Computed values

A Zr(V) center in V2AlC [P63/mmc] was studied in RPBE on r²SCAN geometries (remark: not checked against measurements), where its solution energy of Zr relative to bulk Zr and bulk V equals 0.49 eV. the aqueous conversion of [Hg(C2O4)(OH)(H2O)]⁻ (distorted seesaw, singlet, ligand bound by 2 carboxyl O) to [Hg(C2O4)(OH)]⁻ (T-shaped, singlet, ligand bound by 2 carboxyl O) (balanced by liquid water; ligand, in any protonation state: oxalate) was studied in r²SCAN-D4/SMD//B3LYP-D4 with no outer waters (remark: not checked against measurements), where its standard Gibbs energy change at 25 °C equals -4.4 kJ mol⁻¹. Within PBE0-D3(BJ)/SMD//B3LYP-D4 with no outer waters, the aqueous conversion of [VO(H3SiO4)2(H2O)3]⁺ (distorted octahedral, singlet, ligand bound by 2 O, protonated at O ×6) to [VO(H3SiO4)2(H2O)2]⁺ (square pyramidal, singlet, ligand bound by 2 O, protonated at O ×6) (balanced by liquid water; ligand, in any protonation state: silicate) (remark: not checked against measurements) is found to have a standard Gibbs energy change at 25 °C of 7.9 kJ mol⁻¹. The bound Cl–vacancy pair, with the vacancy on the Si site, in TaSi2 [P6222] (Cl with 5 Ta and 7 Si neighbors) was studied in r2SCAN, where its nearest Cl–Ta separation equals 2.59 Å, its nearest Cl–Si separation equals 2.71 Å and its Cl–vacancy distance (vacancy on the nearest ideal Si site) equals 0.11 Å. The Mg(Si)–Be(Si) pair in 4H-SiC (both defects at cubic (k) sites of the Si sublattice, net magnetic moment 0 μB at q = -2 and 1 μB at q = -3, not the lowest-energy form but a metastable one at q = -3) was studied in HISS (remark: the spin is unsure; the pair isn't bound at some charges; this method missed its lab check), where its transition level ε(2−/3−) measured from the VBM equals 1.63 eV and its transition level ε(2−/3−) measured down from the CBM equals 2.05 eV. A neutral N atom on As's site in unpassivated clean GaAs(110) surface (1.35 nm² surface cell) was studied in r²SCAN+rVV10 (remark: this method missed its lab check), where its ΔE_seg from layer 6 to the surface layer, negative when the atom prefers the surface layer equals -0.29 eV, its E_seg(6→2), negative = favourable equals -0.34 eV, its E_seg (layer 6 → layer 3), negative if favorable equals 0.08 eV and its energy of the atom in the fourth layer relative to the sixth layer equals -0.04 eV. Within PBEsol, a random distribution of Mo on the Sc sublattice of Al3Sc [Pm-3m] (12.0 defects per 100 lattice sites, i.e. 48% of the Sc sublattice) is found to have a closest Mo···Mo contact of 3.55 Å, a closest Mo···Sc contact of 3.71 Å, a closest Mo···Al contact of 2.57 Å, a closest Sc···Sc contact of 3.90 Å, a closest Sc···Al contact of 2.76 Å and a closest Al···Al contact of 2.63 Å. O ingress at the Al-terminated (100) face of RuAl (5.6 O/nm² (4/cell), weakest-bound adatom, surface → subsurface (≤ 2.15 Å deep), most stable site of each, rest on the surface) was studied in rev-vdW-DF2 (remark: not checked against measurements; the saddle leads to a state with another adatom moved), where its overall energy barrier without zero-point correction equals 3.05 eV. Si-N bond breaking in silicon nitride (modeled by the cluster Si(NH2)(OH)2-N(SiH3)2) by an aqueous etchant of HF plus HCl (associative route in 1 M pre-associated etchant with 3 extra explicit solvent waters) was studied in r²SCAN-D4/SMD//B3LYP-D4 (remark: this method missed its lab check), where its free energy of the pre-reaction complex with respect to the isolated reactants at 25 °C equals -28.3 kJ mol⁻¹, its Gibbs free energy change at 25 °C from the separated reactants to transition state 1 (Si-F bond-forming step) equals -9.0 kJ mol⁻¹, its relative Gibbs energy of intermediate 1 (adduct, 25 °C, separated reactants = 0) equals -40.5 kJ mol⁻¹, its ΔG‡(TS2, H transfer) measured from the separated reactants at 25 °C equals -22.1 kJ mol⁻¹, its Gibbs energy ΔG of the 2nd intermediate (addition complex) relative to the infinitely separated reactants at 25 °C equals -50.0 kJ mol⁻¹ and its Gibbs energy ΔG of the Si–N bond-breaking transition state TS3 at 25 °C referenced to infinitely separated reactants equals -42.2 kJ mol⁻¹. the reaction cyclo[CH(SiH)CHCHCHCH]* → (Cp)* + SiH* on Co/Si-terminated CoSi2(110) was studied in rev-vdW-DF2 (remark: not checked against measurements), where its ΔE_rxn (species adsorbed separately) equals -0.42 eV. Within RPBE at r²SCAN's lattice, the Va(O)–N(O) pair in tetragonal GeO2 (charge +4, C1 but nearly Cs symmetry, local vibrational mode: the 2nd highest of 2, mainly a stretch of Ge-N) (remark: its lab check passed, but had no case like this) is found to have an ω_harm of 969 cm⁻¹. An O atom (bonded to 1 Ti at 1.91 Å and 2 Zr at 2.01 to 2.13 Å; 2.5 Å from the defect's centre; 1.9 Å into the orthorhombic Hf0.5Zr0.5O2 from the electrode's outer plane that the polarization points away from) at interstitial O (1.5 Å into the orthorhombic Hf0.5Zr0.5O2 from the electrode's outer plane that the polarization points away from) in a stack of orthorhombic Hf0.5Zr0.5O2 between TiN(111) electrodes with 5.6 more O per nm² was studied in PBEsol ΔSCF on r²SCAN geometries (remark: atoms' shifts narrowly missed their lab check; one small model of the interface; the oxide has a head-to-head domain wall; includes a wider rearrangement of the stack; atoms move off their sites; the shift's zero is unsure by a few tenths of an eV), where its oxygen 1s binding-energy shift relative to the mean line of defect-free orthorhombic Hf0.5Zr0.5O2 atoms 3 to 5.5 Å from the metal equals -1.52 eV, its initial-state part of the O 1s shift (relative to the mean line 3 to 5.5 Å from the metal in the orthorhombic Hf0.5Zr0.5O2 without the defect) equals -1.17 eV and its final-state (screening) part of the O 1s shift (relative to the mean line 3 to 5.5 Å from the metal in the orthorhombic Hf0.5Zr0.5O2 without the defect) equals -0.35 eV. An O atom (of a hydroxyl; neighbours Ga at 1.98 Å (which has 5 O), Zn at 2.08 Å (5 O), Zn at 2.25 Å (5 O); H at 0.983 Å; 0.98 Å from the defect) at interstitial H (charge +1; as a hydroxyl; nearest metals Zn at 2.5 Å, Ga at 2.5 Å, Zn at 2.5 Å, Zn at 2.6 Å and Ga at 2.8 Å) in amorphous gallium zinc oxide with an atomic Ga:Zn ratio of 1:1 was studied in r²SCAN ΔSCF (remark: a learned potential made the glass; includes a lasting rearrangement of the glass; without the cell's charged background, about 0.2 eV higher per unit of positive charge), where its ΔEB(O 1s) with respect to the pristine-film O average equals 1.41 eV. Within optB86b-vdW on r²SCAN geometries, Si migration by the vacancy mechanism in Al [Fm-3m] (on Al's site, paired with a vacancy of Al) (remark: not checked against measurements) is found to have a barrier to long-range 3D migration of 0.51 eV, a highest transition-state energy among the impurity hops, referenced to the ground-state impurity–vacancy complex of 0.50 eV and a solute–vacancy binding enthalpy at 0 K (positive when the pair is bound) of 0.07 eV. The band of the rock of CH3 bonded to Si (mixed with the rock of CH3 bonded to Ga; 2 modes per cell) at the reacting site after the step Ga(CH3)3(g) → Ga(CH3)2* + CH3* (at two bonded surface atoms (bare Si and bare Si)) on otherwise hydrogen-terminated Si(110) surface (cell area 1.3 nm²) was studied in r²SCAN+rVV10 (remark: not checked against measurements; the product may have lower forms), where its IR band intensity per simulation cell (electric field along the surface normal) equals 13 km/mol. Within DD-PBE0 on HSE06 geometries, In on Ga's site next to Zn on Ga's site in beta-Ga2O3 [C2/m] (charge 0, spin 1/2, on the Ga site with 4 O at a mean 1.84 Å and the Ga site with 6 O at a mean 2.00 Å, about Cs symmetry, nucleus: Ga with 6 O at 1.88 to 2.10 Å, 4.35 Å from the atom with the most spin, mean of 2 alike) (remark: the isotropic part lacks core polarization) is found to have a ⁶⁹Ga isotropic hyperfine coupling of -3.47 MHz and a dipolar hyperfine coupling T(⁶⁹Ga) (A∥ = A_iso + 2T) of 0.28 MHz. Within r²SCAN+rVV10, a free-standing rutile (P42/mnm) TiO2(001) slab with 10 cation layers (2×2 cell, 3 O replaced by 2 N, done 2 times on each face per 84 Å²) (remark: not checked against measurements) is found to have a mean Bader charge of the cations in cation layer 7 from the higher-vacuum-level face of 2.35 e, a mean Bader charge of the cations in cation layer 8 from the higher-vacuum-level face of 2.32 e, a mean Bader charge of the cations in cation layer 9 from the higher-vacuum-level face of 2.24 e and a mean Bader charge of the cations in cation layer 10 from the higher-vacuum-level face of 2.08 e. An ordered alloy with boron at a site fraction x = 1/4 on the aluminum sublattice of AlN [P63mc] (wurtzite structure, neutral Al3BN4 cell of symmetry Cm, B fills whole (0001) planes, in tension along [0001], other stresses relaxed) was studied in RPBE (remark: the cell distorts with no load, and only one orientation of that was followed; B has broken a bond, so the cell is no longer wurtzite), where its tensile Cauchy stress σ at a strain of 1% equals 3.92 GPa, its tensile Cauchy stress σ at a strain of 2.5% equals 9.95 GPa, its tensile Cauchy stress σ at a strain of 5% equals 19.9 GPa, its tensile Cauchy stress σ at a strain of 7.5% equals 28.9 GPa, its tensile Cauchy stress σ at a strain of 10% equals 36.8 GPa and its tensile Cauchy stress σ at a strain of 12.5% equals 42.7 GPa. Within HSE06, an O vacancy with added NH near the interface of orthorhombic Hf0.5Zr0.5O2(100) on amorphous SiO2 (0.3 Å into the orthorhombic Hf0.5Zr0.5O2 from interface 1) (remark: one site in one model; the passivant doesn't stay bonded at the defect; its depth differs with its charge; this method missed its lab check) is found to have a Fermi-contact term A_iso for N-14, atom of highest spin density, q = +3 of 30.4 MHz. Within rev-vdW-DF2, the surface reaction CH3O_ads → HCHO_ads + H_ads on Ti5Si3(0001), Si/Ti termination (remark: the program warned about an electronic state) is found to have a C-H bond length in the transition state (breaking bond) of 1.62 Å, a magnitude of the imaginary frequency at the transition state in the rigid-slab approximation of 837 cm⁻¹, a transition-state net Bader charge of the adsorbate of -1.16 e and a ΔE_ZPE‡ for the forward reaction of -0.16 eV. Within transition-state theory on HSE06-D3(BJ)//r²SCAN+rVV10, the reaction H* + H* → H2(g) (recombinative desorption) at neighbouring atoms of two dimers in one row (Ge-H and Si-H) on H-covered Ge(001)-2×1 (2.56 nm² cell) (remark: r2SCAN+rVV10 missed its lab check on barriers) is found to have a log10(k/s⁻¹) at 300 °C of -4.1, a log10(k/s⁻¹) at 400 °C of -1.4 and a log10(k/s⁻¹) at 500 °C of 0.5. Within LAK on r²SCAN geometries, Zn2SnO4 (P4122) with Ce on 6.25% of the Zn sites (1.5×10²¹ cm⁻³) (periodic array of neutral dopants, site beside 4 O, at the undoped r2SCAN lattice, site symmetry 2, no spin-orbit coupling) (remark: not checked against measurements) is found to have a Fermi energy measured from the bottom of the conduction band in the dopant-free host with as many added electrons and a uniform neutralizing background of 1.366 eV. the initially bare monoclinic WO3 (001) surface after exchanging 3.7 O nm⁻² for 2 F apiece (1.08 nm² surface cell) was studied in r²SCAN+rVV10 (remark: a rebuilt layer, which a real surface needn't reach), where its average Bader charge, before surface modification, on surface W atoms that receive 1 added F equals 3.13 e, its q_W from Bader analysis, averaged over surface W with 1 bonded added F, after modification equals 3.21 e, its mean d(W–O) of intact back bonds, pre-modification, surface W receiving 1 added F equals 1.923 Å and its avg. W-O back bond length, modified surface, intact bonds, surface W with 1 added F equals 1.908 Å. Within rev-vdW-DF2, the band of the antisymmetric C-H stretch of CH3 bonded to Si (6 modes per cell) at the reacting site after the step SiMe3(NMe2) → SiMe3* + NMe2* on half a monolayer of O in threefold-hollow sites on Mo(110), 2×1 (cell area 1.1 nm²) (remark: such values missed their lab check in r2SCAN+rVV10; the product may have lower forms) is found to have an ω_harm (intensity-weighted mean) of 3000 cm⁻¹. An N atom (in C6H19AlN3; bonded to 2 C and Al) of reacted Al(NMe2)3 (turned into C6H19AlN3 (with H from the slab, on Hf and O)) on OH-terminated amorphous HfO2 (6.7 OH nm⁻²) (θ = 0.84 nm⁻²) was studied in r²SCAN ΔSCF on r²SCAN+rVV10 geometries (remark: its lab check passed, but had no case like this; one small patch, and a learned potential made the glass; other products may be lower), where its EB(N 1s) (adsorbate-free surface E_vac = 0, calibrated to one experimental line) equals 403.21 eV. Dissolved Fe in TiSi2 [Cmcm] (rich limits set by the pure elements or spontaneous vacancies, ignoring other compounds) was studied in PBEsol on r²SCAN geometries (remark: not checked against measurements; this route is in doubt), where its activation energy for interstitial diffusion at equilibrium under Ti-rich conditions, referenced to the most stable site equals 3.98 eV and its activation energy for interstitial diffusion at equilibrium under Si-rich conditions, referenced to the most stable site equals 3.82 eV. the reaction in which gaseous ScBr3 and Al(N(CH3)2)3 swap ligands to produce gaseous Sc(N(CH3)2)Br2 and Al(N(CH3)2)2Br was studied in r²SCAN-D4//ωB97X-D3(BJ) (remark: not checked against measurements), where its molar reaction enthalpy ΔrH at T = 298 K equals -4.0 kJ mol⁻¹. Within r²SCAN with HSE06 band edges, a Br(P) center in ordered In0.25Al0.75P [P-43m] (ordered alloy) (remark: a further charge may be stable) is found to have a most positive stable charge state of 2 e and a lowest thermodynamically stable charge state of 0.00 e. polar orthorhombic (Pca21) HfO2 with La on 12.5% of the cation sites and compensating vacancies on 3.12% of the O sites, with the dopants filling adjacent cation planes in turn, normal to the polar phase's b axis (stress-free, Hf28La4O62 cell) was studied in HSE06 on r²SCAN+rVV10 geometries (remark: not checked against measurements), where its calculated E_gap (counting any defect levels) equals 4.97 eV. A Hf atom (bonded to 5 O at 2.00 to 2.18 Å and 1 H at 2.04 Å; bonded to the added H; 4.0 Å into the amorphous HfO2 from the SiO2/HfO2 interface nearest the channel's lower face) at interstitial H (charge -1; 3.7 Å into the amorphous HfO2 from the SiO2/HfO2 interface nearest the channel's lower face) in a stack of HfO2/SiO2 bilayer on (110) silicon was studied in PBEsol ΔSCF on HSE06 geometries (remark: atoms' shifts narrowly missed their lab check; one small model of the interface; includes a wider rearrangement of the stack; a final state kept from drawing electrons into an empty level; the frozen core made Hf's shifts 21% too large in test molecules), where its Hf 4f binding energy shift relative to the average inside the defect-free amorphous HfO2 equals -0.22 eV, its ΔE_init(Hf 4f) relative to the mean binding energy inside defect-free a-HfO2 equals -0.14 eV and its Hf 4f binding energy shift arising from final-state effects, relative to the average line inside the amorphous HfO2 in the absence of the defect equals -0.08 eV. the aqueous reaction Si(OH)3-NHSiH3 + OH⁻ (Si–N scission, SiN_x cluster model) (microsolvated with 1 extra H2O, 1 mol·L⁻¹ etchant, associative (via adduct)) was studied in ωB97M-V/SMD//B3LYP-D4 (remark: this method missed its lab check; with so few waters the separated reactants lie too high, so the etchant seems too reactive), where its ΔE_elec of the reactant complex vs. separated reactants equals -81.2 kJ mol⁻¹, its relative electronic energy of TS1 (Si–O formation and H transfer, separated reactants set to zero) equals -34.3 kJ mol⁻¹, its electronic energy of the first intermediate (adduct) relative to the separated reactants equals -77.9 kJ mol⁻¹, its electronic energy change from the isolated reactants to transition state 2 (hydrogen transfer) equals -33.6 kJ mol⁻¹, its ΔEel(separated reactants → adduct IM2) equals -45.5 kJ mol⁻¹ and its third-transition-state electronic energy ΔE measured from the isolated reactants (Si–N bond scission accompanied by H transfer) equals -39.8 kJ mol⁻¹. Within r2SCAN, Mn at the coincidence interface of Mo(110) with Ti(0001) (substituting on the most open Mo site, one solute atom per 1.05 nm², matched at 15:14 surface cells, rotated by 0.4°, Ti strained by 1.4% and -0.6%) (remark: not checked against measurements; an idealized interface, with no sites tried inside the Ti; the partner has distorted) is found to have an impurity segregation energy with respect to the substitutional position in bulk Mo (negative = attractive) of -0.08 eV.